Crystal; Symmetry; System; Theory; Remark; Result
Y2CuAl; Fm-3m, #225; -; r²SCAN; -; enthalpy of formation -0.3 eV/atom
Sc2AsBi; P6_3/mmc, #194; under 1.5 GPa; r²SCAN; -; average DOS within approximately ±0.2 eV of the Fermi level 0.251 states/eV per atom
VRu3; Pm-3m, #221; -; GGA-PBEsol; -; "elastic stiffness coefficient c44 200.9 GPa; directionally averaged bare plasma frequency 7.898 eV; ρ0λ averaged over transport directions 4.569 10⁻¹⁶ Ω m²; polycrystalline Poisson's ratio ν (Hill average) 0.279; longitudinal wave speed cL in a polycrystal 6.832 km s⁻¹; aggregate shear-wave velocity VS 3.782 km s⁻¹"
HHgCl3; P-1, #2; -; PET-MAD-S 1.6+D3(BJ) (machine-learned potential); -; bulk modulus B 10 GPa
Ca4PSbBr2; P2/m, #10; -; r²SCAN; -; reciprocal of the direction-averaged inverse hole effective mass 0.559 m0
Zr3N; P6_322, #182; -; LDA; -; average volume per atom 17 A^3/atom
Ti3Ir; Immm, #71; -; GGA-PBEsol; -; enthalpy of formation -0.6 eV/atom
InGa5Bi6; P3m1; -3% biaxial strain in the (0001) plane, other dimensions held; GGA-PBEsol; -; "strain energy 18.80 meV per atom; average in-plane stress (tensile positive) -3.240 GPa"
Ag2InGaS4; I-4, #82; -; PET-MAD-S 1.6 (machine-learned potential); -; average volume per atom 23 A^3/atom
PtNi4; I4/m; -3% uniaxial strain along [110]; r²SCAN; without LO-TO splitting; maximum zone-center phonon frequency (no LO-TO splitting) 270 1/cm
Ba5SSe4; Immm, #71; [010] axis strained by +2.4%, remaining dimensions unchanged; GGA-PBEsol; -; "strain energy 5.278 meV per atom; tension-positive uniaxial stress 1.940 GPa"
AlSiTe; R-3m, #166; +3% shear deformation between [1-100] and [0001]; r2SCANh; -; calculated VBM–CBM gap 1.5 eV